DFT results

N₂ on an a-HfO₂ surface with an OH density of 6.7 nm⁻², adsorbed without dissociation, 0.84/nm² / HSE06-D3//r2SCAN+rVV10 (remark: not checked against measurements; one small patch, and a learned potential made the glass) / electronic adsorption energy ΔE_ads, exothermic negative: -0.30 eV
self-diffusion along the Σ9 (114)[1-10] symmetric tilt GB in fcc Ir / DFT (r2SCAN) (remark: this method missed its lab check) / Ea along [1-10], with any defect formation energy included: 2.23 eV / Ea along [22-1], with any defect formation energy included: 3.15 eV / activation energy difference relative to bulk diffusion, along the easiest direction: -2.10 eV
wurtzite AlN with Be on 12.5% of the cation sites and Ti on 12.5% of the cation sites, stress-free, one quasi-random Al36Be6Ti6N48 cell / DFT (r2SCAN) (remark: the same calculation in HSE06 missed its lab check) / calculated VBM–CBM gap (counting any defect levels): 2.04 eV
amorphous mixed oxide of indium, gallium and zinc in the atomic proportions 4:2:3, Zn atom (bonded to 5 O; 3.59 Å from the defect) at an O vacancy holding one H (charge +1; as H on metal; the missing O was bonded to 3 In; nearest metals In at 2.1 Å, In at 2.2 Å, In at 2.4 Å, In at 3.1 Å and In at 3.2 Å) / LAK on r2SCAN geometries (remark: such values missed their lab check; a learned potential made the glass) / C_Q(⁶⁷Zn): 8.5 MHz
adsorbate-free (111) surface of CoSi₂ with Si/Co/Si as its top three atomic layers, O atom (in OH; bonded to H, and to Si of the surface; accepting an H bond from O) of reacted H2O2 (split into OH (on Si) and OH (on Co and Si)), 0.91 nm⁻² coverage / r2SCAN ΔSCF on r2SCAN+rVV10 geometries (remark: not checked against measurements; other products may be lower) / O 1s binding energy plus the adsorbate-free surface's work function, minus the 1s binding energy of O bonded to H and O in gas-phase H₂O₂: -3.99 eV / initial-state part of the O 1s shift (relative to O bonded to H and O in gaseous H2O2, after adding the adsorbate-free surface's work function): -0.40 eV / final-state (screening) part of the O 1s shift (relative to O bonded to H and O in gaseous H2O2, after adding the adsorbate-free surface's work function): -3.59 eV
clean α-Al₂O₃(0001), C atom (bonded to 3 H and N; one of 4 alike) of intact adsorbed SiMe2(NMe2)2, 0.73 nm⁻² coverage / PBEsol ΔSCF on r2SCAN+rVV10 geometries (remark: its lab check passed, but had no case like this; at best metastable, as a reacted form is lower) / carbon 1s ionisation energy referred to the adsorbate-free surface's vacuum level after calibration against a single measured line: 291.35 eV
gas-phase reaction CH3C(CH2)NCCH2 → CH3CCH2 + CH2CN / rev-vdW-DF2//PBE0-D3(BJ) (remark: not checked against measurements) / molar enthalpy of reaction at 298 K: 284.7 kJ/mol
CNC(CH₂)NC* → CH₂CNC* + CN* on Ni(111) / r2SCAN+rVV10//rev-vdW-DF2 (remark: not checked against measurements) / reaction energy at infinite separation of the adsorbed species: 0.40 eV
atomic H adsorbed on Si-terminated tetragonal MoSi2(112) precovered with 7.3 N per nm², 1.24 nm² cell / rev-vdW-DF2 (remark: the surface itself rearranges; the layer has a lower arrangement that the search missed; may include a further rebuilding of the surface) / net QTAIM charge on the adsorbate: -0.62 e / Δφ on adsorption: 0.06 eV / highest harmonic vibrational frequency of the adsorbate: 2090 cm^-1
a-InGaO (In:Ga = 3:1), O atom (bonded to 2 In and 1 Ga; 3.24 Å from the defect) at an O vacancy (charge +2; the missing O was bonded to 3 In; nearest metals In at 2.3 Å, In at 2.5 Å, In at 2.6 Å, In at 2.6 Å and Ga at 3.5 Å) / HSE06 on r2SCAN geometries (remark: such values missed their lab check; a learned potential made the glass) / C_Q (e²qQ/h) of ¹⁷O: 5.65 MHz
amorphous mixed oxide of indium, gallium and zinc in the atomic proportions 1:3:2, O atom (bonded to 1 In and 2 Ga at 1.86 to 2.19 Å), quenched sample no. 5, free of defects / HSE06 on r2SCAN geometries (remark: such values missed their lab check; a learned potential made the glass; the sign means little, as η is near 1) / C_Q (e²qQ/h) of ¹⁷O: 2.62 MHz
interstitial H in non-crystalline In-Ga oxide of metal ratio In:Ga = 1:2, defect charge 0, Ga–H bond of 2.04 Å, H to nearest O 2.29 Å / DFT (r2SCAN) (remark: a learned potential made the glass) / Bader net charge on hydrogen: -0.01 e
an O vacancy with added NH near the interface of amorphous SiO2 on amorphous InGaZnO4 (model 2), 3.2 Å into the amorphous InGaZnO4 from interface 1 / DFT (r2SCAN) (remark: one site in one model; the glass itself may hold the carrier; the passivant doesn't stay bonded at the defect; includes a wider rearrangement of the stack; the same calculation in HSE06 missed its lab check) / (+2/0) charge transition level above the VBM of amorphous InGaZnO₄: 0.04 eV
electron-induced dipolar dissociation of gaseous AlHI into H⁻ and AlI⁺ / ωB97M-V//ωB97X-D3(BJ) (remark: not checked against measurements) / 0 K thermochemical threshold energy: 9.42 eV
gas-phase dissociative electron attachment e⁻ + SnCl(NMe2) → SnCl⁻ + NMe2 / CCSD(T)//ωB97X-D3(BJ) (remark: not checked against measurements) / 0 K thermochemical threshold energy: 1.51 eV
gas-phase dissociative electron attachment e⁻ + ZnCpCl → ZnCp⁻ + Cl / ωB97M-V//ωB97X-D3(BJ) (remark: not checked against measurements) / 0 K thermochemical threshold energy: 2.58 eV
gas-phase formation of MoO(SiH₃)Cl₃ and HCl from MoOCl₄ and SiH₄ by silylation / transition-state theory with Eckart tunneling on ωB97M-V//ωB97X-D3(BJ) (ωB97X-V for some structures) (remark: not checked against measurements) / log10 of the high-pressure-limit rate constant (cm³ molecule⁻¹ s⁻¹) at 100 °C: -29.9 / log10 of the high-pressure-limit rate constant (cm³ molecule⁻¹ s⁻¹) at 200 °C: -26.3 / log10 of the high-pressure-limit rate constant (cm³ molecule⁻¹ s⁻¹) at 300 °C: -23.9 / log10 of the high-pressure-limit rate constant (cm³ molecule⁻¹ s⁻¹) at 400 °C: -22.1
amorphous In-Ga-Zn oxide (In:Ga:Zn = 1:2:1), metal with a share of the trapped electrons at an O vacancy holding one H (charge -1; with two electrons trapped on metals) / r2SCAN ΔSCF (remark: not checked against measurements; a learned potential made the glass; without the cell's charged background, about 0.2 eV higher per unit of positive charge; some sites may ionize in a larger cell; some sites aren't minima in HSE06; some sites include a lasting rearrangement of the glass; most sites are probably less stable than at charge +1) / Ga 2p XPS binding-energy shift from the element's average in the defect-free film (mean over 8 Ga-occupied sites): -0.65 eV / Ga 2p BE shift vs. the defect-free film's Ga mean (lowest of 8 Ga sites): -1.05 eV / Ga 2p core-level shift (CLS) from the mean Ga 2p BE of the defect-free film, maximum across the 8 sites that are Ga: -0.34 eV / In 3d XPS binding-energy shift from the element's average in the defect-free film (mean over 11 In-occupied sites): -0.51 eV / In 3d BE shift vs. the defect-free film's In mean (lowest of 11 In sites): -0.86 eV / In 3d core-level shift (CLS) from the mean In 3d BE of the defect-free film, maximum across the 11 sites that are In: -0.26 eV
germanium-doped tetragonal-phase ZrO₂ (P42/nmc), doping level 6.25% of cation sites, 0% biaxial strain relative to the polar phase's (001) plane, lowest-energy orientation for this phase, one Zr₃₀Ge₂O₆₄ SQS cell / r2SCAN+rVV10 / volume per cation: 33.82 Å³ / mean of the two in-plane normal stresses (positive in tension): 0.9 GPa
product complex for the gas-phase abstraction reaction NiCl₂ + SiH₃ → NiCl + SiH₃Cl, doublet state / ωB97M-V//ωB97X-D3(BJ) (remark: not checked against measurements) / enthalpy at 298 K with respect to the infinitely separated reactants: -217.3 kJ/mol
slab model of the orthorhombic Pca21 Hf₀.₅Zr₀.₅O₂ (101) surface (free-standing, 8 cation layers), polar axis along c, alternating Hf and Zr planes, 2 H₂O adsorbed on each surface and 1 H⁺ transferred from the positive to the negative surface per 37 Å² cell / r2SCAN+rVV10 (remark: not checked against measurements) / deviation of the cation interplanar spacing d_7,8 from its bulk value (planes indexed from the surface with positive polarization charge): -2.7 %
free pair of neutral rubidium and silver atoms, lowest state found, referenced to the free atoms / scalar-relativistic r2SCAN (remark: not checked against measurements) / interaction energy at a separation of 1.3 Å: 53.48 eV / interaction energy at a separation of 1.4 Å: 35.31 eV / interaction energy at a separation of 1.5 Å: 23.33 eV / interaction energy at a separation of 1.6 Å: 15.37 eV / interaction energy at a separation of 1.8 Å: 6.481 eV / interaction energy at a separation of 2 Å: 2.393 eV
OH-terminated α-cristobalite SiO₂(101) bearing 4.9 single Si–OH groups per square nanometer, C atom (in C4H12N2Si; bonded to 3 H and N; one of 3 alike) of the adsorbed product of the step O-SiH(NMe2)2* + H → O-SiH(NMe2)(NMeCH2)* + H2 (earlier: SiH(NMe2)3 binds at O-H and loses NMe2 as HNMe2), 0.61 nm⁻² coverage / HSE06 ΔSCF on r2SCAN+rVV10 geometries (remark: not checked against measurements; the product may have lower forms) / C 1s BE shift relative to C coordinated to 3 H and one N in tris(dimethylamino)silane (TDMAS) vapor: 0.16 eV
a-InGaO (In:Ga = 1:5), O atom (bonded to 3 Ga; 2.91 Å from the defect) at an O vacancy holding two H (charge 0; as two H on metals; the missing O was bonded to 3 Ga; nearest metals Ga at 2.0 Å, Ga at 2.0 Å, Ga at 2.5 Å, Ga at 3.2 Å and Ga at 3.6 Å) / DFT (r2SCAN) (remark: not checked against measurements; a learned potential made the glass; with the core hole its sign may differ) / O 1s BE shift (initial state only) vs. mean O BE of the defect-free film: 0.01 eV / O 1s BE shift (initial state only, same atom, defective minus pristine): -0.05 eV
F adsorbed on Al-terminated RuAl(100) (CsCl structure, one adatom per cell), simulation cell covering 142 Å² of surface / r2SCAN + Boltzmann transport (remark: this method missed its lab check on pure metals; a wider cell would probably scatter more) / degree of diffuse electron scattering, 1 - p (0 when purely specular): 0.022 / slope of film resistivity versus inverse thickness per surface, thick-film limit: 0.18 μΩ cm nm / non-specular (diffuse) scattering cross section per defect: 1.2 Å² / excess ρ·t over the clean surface for a normalized defect density of 1 nm⁻²: 0.10 μΩ cm nm
dissociative electron attachment to gas-phase ZrClI yielding I⁻ and ZrCl / r2SCAN-D4//ωB97X-D3(BJ) (remark: not checked against measurements; a ground state's spin is unsure) / 0 K thermochemical threshold energy: 0.82 eV
monoclinic (P21/c) Hf0.5Zr0.5O2 with uncompensated vacancies on 3.12% of the O sites, clamped to the polar phase's (111) plane at +2% biaxial strain, in its own lowest orientation, one quasi-random Hf16Zr16O62 cell / DFT (PBEsol) (remark: not checked against measurements) / short lattice constant of the pseudocubic cell: 4.937 angstrom / intermediate axis length of the pseudocubic unit cell: 5.094 angstrom / longest pseudocubic lattice parameter: 5.316 angstrom
N(CH₃)₂ on the (0001) surface of ruthenium / rev-vdW-DF2 (remark: this method missed its lab check) / formation energy taking CH₄(g), NH₃(g) and H₂(g) as reference states: 0.88 eV
α-GaN, Ti incorporated on the Ga sublattice, q = +1, defect density 1×10²⁰ cm⁻³, without phonon-carrier scattering, orientational average / PBEsol (partly with r2SCAN force constants) + T-matrix and Boltzmann transport (remark: the same calculation in r2SCAN missed its lab check on dopants that give free carriers; the defect's scattering is probably a little low; from a small supercell, whose images affect the defect strongly) / κL (300 K, boundary MFP 20 nm): 18.3 W/mK / κL (300 K, boundary MFP 100 nm): 46.4 W/mK / κL (300 K, boundary MFP 1000 nm): 98.9 W/mK
atomic F adsorbed on bare Ge(100), with buckled dimers (p(2×2)), coverage 0.78 per nm² / RPBE-D3//r2SCAN+rVV10 (remark: the same calculation in r2SCAN+rVV10 missed its lab check) / electronic adsorption energy ΔE_ads, exothermic negative: -4.19 eV / adsorption energy relative to ½ F₂: -3.21 eV
amorphous InGaZnO₄, Zn atom (bonded to 5 O; to 4 O without the defect; 3.68 Å from the defect) at interstitial H (charge -1; as a hydroxyl; nearest metals Zn at 2.4 Å, Ga at 2.5 Å, Ga at 2.7 Å, Zn at 2.9 Å and Zn at 2.9 Å) / LAK on r2SCAN geometries (remark: such values missed their lab check; a learned potential made the glass; it may ionize in a larger cell; metals trap two of the electrons, and in HSE06 such forms are almost never as stable as charge +1; the sign means little, as η is near 1) / C_Q(⁶⁷Zn): -22.5 MHz
gaseous Mo(OEt), name: ethoxomolybdenum / CCSD(T)//ωB97X-D3(BJ) (remark: not checked against measurements) / first vertical ionization energy: 7.32 eV / adiabatic ionization potential: 6.99 eV / vertical EA: 0.74 eV / adiabatic electron affinity (AEA): 0.81 eV / anion vertical detachment energy: 0.83 eV